Computed values

With DFT (PBEsol), we obtain for Y6Tl2SiC (Fm-3m) (remark: doubtful: the cell and its end members may not have kept one structure) an alloy formation enthalpy from the Pm-3m parent compounds Y3TlC and Y3TlSi of 2.699 meV per atom.